DFT results

HSE06 hybrid DFT gives ZnGa$_{2}$O$_{4}$ spinel (uniaxially strained by -0.8% along [001]) a calculated E$_{g}$ (direct) of 4.561 eV, an energy relative to the unstrained structure of 0.346 meV atom⁻¹ and an axial stress under uniaxial loading (tensile positive) of -1.234 GPa.
HSE06 hybrid DFT gives BaSrTl4Se4 (P2/m) (on the lattice of BaSrTl4S4) a calculated E$_{g}$ (direct) of 1.789 eV and a hole effective mass m$_{h}$* harmonically averaged over directions of 0.270 m0.
HSE06 hybrid DFT predicts that cubic AgBC$_{4}$N$_{4}$ (P$\bar{4}$3m) has a calculated E$_{g}$ (direct) of 6.168 eV, a polycrystalline shear modulus in the Voigt-Reuss-Hill approximation of 4.54 GPa, a Hill Young's modulus E$_{H}$ of 13.03 GPa, a stiffness matrix element C11 of 36.37 GPa, a stiffness matrix element C12 of 31.48 GPa and a stiffness matrix element C44 of 6.86 GPa.
r2SCAN meta-GGA predicts that orthorhombic Ge$_{3}$SeTe$_{2}$ (Pmmn) (uniaxially strained by +1.2% along [100]) has a calculated E$_{g}$ (direct) of 0.477 eV.
HSE06 hybrid DFT predicts that BaAl2Ga2O7 (P63/m) (at 6 GPa) has a calculated E$_{g}$ (direct) of 6.093 eV and a hole effective mass m$_{h}$* harmonically averaged over directions of 2.103 m0.
HSE06 hybrid DFT gives rhombohedral CdGa$_{4}$Sb$_{4}$Se (R3m) (under biaxial strain of +1.6% in the (0001) plane) a calculated E$_{g}$ (direct) of 0.659 eV, an energy relative to the unstrained structure of 4.859 meV atom⁻¹ and an average in-plane stress (tensile positive) of 1.796 GPa.
DD-r²SCANH gives trigonal TlSnSbBr$_{6}$ (P312) (under biaxial strain of -3.6% in the (0001) plane) a calculated E$_{g}$ (direct) of 3.275 eV.
HSE06 hybrid DFT predicts that tetragonal Zn$_{2}$GeSnAs$_{4}$ (I$\bar{4}$2m) has a calculated E$_{g}$ (direct) of 0.424 eV.
r²SCAN+D3(BJ) gives monoclinic Ge$_{3}$As$_{2}$Sb (C2/m) (under biaxial strain of -1.5% in the (001) plane) a calculated E$_{g}$ (direct) of 0.209 eV.
r²SCAN+D3(BJ)-ATM predicts that monoclinic lithium lanthanum tantalum oxide (LiLa$_{2}$TaO$_{6}$) (P2$_{1}$/c) (12 GPa) has a calculated E$_{g}$ (direct) of 4.412 eV.
GW (G0W0 from r²SCAN) predicts that Se2F (C2/m) has a calculated E$_{g}$ (direct) of 1.266 eV.
HSE12 predicts that rhombohedral aluminum germanide (Al$_{6}$Ge$_{5}$) (R$\bar{3}$c) has a calculated E$_{g}$ (direct) of 1.350 eV.
B1WC gives rhombohedral cadmium zinc sulfide (Cd$_{3}$ZnS$_{4}$) (R$\bar{3}$m) (4 GPa) a calculated E$_{g}$ (direct) of 1.057 eV and a median of the energy distribution of optical transitions of 5.704 eV.
LDA+U gives monoclinic tantalum niobium vanadium oxide (TaNb$_{2}$VO$_{10}$) (Cm) a calculated E$_{g}$ (direct) of 1.332 eV.
r²SCAN+D3(BJ)+SOC predicts that monoclinic CI$_{3}$F$_{3}$Si (C2/m) has a calculated E$_{g}$ (direct) of 3.253 eV.
DD-RSH-CAM predicts that orthorhombic CH$_{2}$ClI (Pna2$_{1}$) (4 GPa) has a calculated E$_{g}$ (direct) of 4.999 eV.
DFT (PBEsol) predicts that rhombohedral tin silicide (SnSi$_{5}$) (R32) has a calculated E$_{g}$ (direct) of 0.607 eV.
revPBE0 predicts that monoclinic C$_{3}$H$_{5}$AuClN (P2$_{1}$/m) (4 GPa) has a calculated E$_{g}$ (direct) of 5.100 eV.
RS-DDH gives NaLaIn2I6 (R3) a calculated E$_{g}$ (direct) of 3.594 eV.
rev-vdW-DF2 gives trigonal titanium tin sulfide (Ti$_{2}$SnS$_{6}$) (P$\bar{3}$m1) a calculated E$_{g}$ (direct) of 0.480 eV.
DFT (PBEsol) predicts that palmierite-type Sr$_{3}$V$_{2}$O$_{8}$ (uniaxially strained by -1.5% along [1$\bar{1}$00]) has a calculated E$_{g}$ (direct) of 3.800 eV. When unstrained Sr3V2O8 (rhombohedral, R-3m) is measured, the optical gap is 3.85 eV (fundamental absorption boundary, optical absorption).
HSE06 hybrid DFT gives corundum-type In$_{2}$S$_{3}$ (uniaxially strained by +1% along [11$\bar{2}$0], zero transverse strain) a calculated E$_{g}$ (direct) of 1.616 eV, an energy relative to the unstrained structure of 0.835 meV atom⁻¹ and an axial stress under uniaxial loading (tensile positive) of 1.293 GPa. As measured, unstrained In2S3 (β, I41/amd) has a smallest direct gap of 2.03 eV (300 K, optical).
r2SCAN meta-GGA gives SnO2 (I-42d) a calculated E$_{g}$ (direct) of 2.962 eV. In the lab, SnO2 (rutile, P42/mnm) shows a band gap of 3.6 eV (single crystal).
r2SCAN meta-GGA gives Ba3SrTaNbO9 (P3m1) (+2% biaxial strain in the (0001) plane) a calculated E$_{g}$ (direct) of 3.512 eV.
mTASK predicts that monoclinic benzene (C$_{6}$H$_{6}$) (under biaxial strain of -1.5% in the (001) plane) has a calculated E$_{g}$ (direct) of 5.860 eV.
HSE06+D3(BJ) gives orthorhombic Ti$_{2}$F$_{3}$Br$_{3}$ (Amm2) a calculated E$_{g}$ (direct) of 1.379 eV.
rev-vdW-DF2 predicts that monoclinic P$_{2}$S$_{3}$ (P2$_{1}$/c) has a calculated E$_{g}$ (direct) of 2.140 eV.
HISS gives orthorhombic C$_{4}$H$_{6}$N$_{2}$S$_{2}$Si (Pmmn) a calculated E$_{g}$ (direct) of 5.352 eV.
GW (G0W0 from HSE06) gives monoclinic lead tin selenide (PbSnSe$_{2}$) (P2$_{1}$/m) (in the PbSnS$_{2}$ lattice) a calculated E$_{g}$ (direct) of 0.463 eV.
HSE06@PBE gives a 2D slab of WMoS$_{3}$Te (biaxial strain ε$_{∥}$ = +0.8%) a calculated E$_{g}$ (direct) of 1.808 eV.
HSE06 hybrid DFT gives orthorhombic IrAsTe (Pca2$_{1}$) (uniaxially strained by -2.25% along [010], zero transverse strain) a calculated E$_{g}$ (direct) of 1.844 eV, a median of the energy distribution of optical transitions of 4.726 eV, an energy relative to the unstrained structure of 10.98 meV atom⁻¹ and an axial stress under uniaxial loading (tensile positive) of -8.115 GPa.
vdW-DF predicts that 6H-ZnS (P6$_{3}$mc) (under biaxial strain of -2% in the (10$\bar{1}$0) plane) has a calculated E$_{g}$ (direct) of 2.093 eV. In experiments on unstrained ZnS (6H, P63mc), the band gap is 3.84 eV.